According to HSEsol, Sn2Pd2La [C2/m, no. 12] has a calculated band-gap energy of 0.0 eV. At the LC-ωPBE level, InCa2O3Cl [P4/nmm, no. 129] shows a calculated band-gap energy of 9.0 eV. At the MN12-SX level, Bi2Mg2Sr [I4/mmm, no. 139] ((001) biaxial strain, ε = -1%) shows a calculated band-gap energy of 0.8 eV. At the HSE06 level, HgNa2Rb2As2 [R-3m, no. 166] shows a calculated band-gap energy of 1.2 eV. According to PBEsol, rhombohedral FeBiO3 [R3c, no. 161] ((10-10) biaxial strain, ε = +1%) has a calculated band-gap energy of 0.9 eV. At the HISS+SOC level, CaSrBiAsO6 [R3] shows a calculated band-gap energy of 3.5 eV. According to PBEsol+SOC, AlPd3 [Pm-3m, no. 221] has a calculated band-gap energy of 0.0 eV. At the r²SCAN level, CoSi [Pnma, no. 62] shows a calculated band-gap energy of 0.0 eV. According to PBEsol+DMFT, InMoCa2N [P4/mmm, no. 123] has a calculated band-gap energy of 0.0 eV. At the AM05 level, Ir7Fe [Fm-3m, no. 225] (under 10 GPa pressure) (remark: not the ground state) shows a calculated band-gap energy of 0.0 eV. According to revTPSS, CaTiAu2Ge [I-4m2] has a calculated band-gap energy of 0.0 eV. At the r²SCAN level, In3ScSe4Te2 [Cm, no. 8] shows a calculated band-gap energy of 0.2 eV. At the LDA level, MoN2F4 [P-1, no. 2] shows a calculated band-gap energy of 0.0 eV. At the PBEsol level, ZnRu2Zr [P4/mmm, no. 123] shows a calculated band-gap energy of 0.0 eV. At the r²SCAN level, PdSrO3 [Cmcm, no. 63] shows a calculated band-gap energy of 0.9 eV. At the r²SCAN level, ordered In0.5Ga0.25Al0.25Se [C2, no. 5] ((001) biaxial strain, ε = +1.5%) shows a calculated band-gap energy of 1.7 eV. At the vdW-DF2 level, D022 VPd3 [I4/mmm] shows a calculated band-gap energy of 0.0 eV. According to LDA, AlGaZnS2O2 [C2, no. 5] ((001) plane strained biaxially by +2%, remaining dimensions unchanged) has a calculated band-gap energy of 1.1 eV. At the WC level, ZrSi2O6 [P-31m, no. 162] shows a calculated band-gap energy of 3.7 eV. According to TASK, SnSiO4 [Cmmm] (-4.5% biaxial strain in the (001) plane, other dimensions held) has a calculated band-gap energy of 5.4 eV. According to evGW0@r2SCAN, AlNaRb2Cl6 [Fm-3m, no. 225] has a calculated band-gap energy of 7.7 eV. At the OFR2 level, ZrGe2O6 [P-31m, no. 162] shows a calculated band-gap energy of 3.6 eV. According to HSE06, CoMnTe [F-43m, no. 216] (+1.5% [111] uniaxial strain) has a calculated band-gap energy of 0.0 eV. At the HSE06 level, HgAg2GeS2Te2 [Fmm2, no. 42] (remark: doubtful) shows a calculated band-gap energy of 0.5 eV.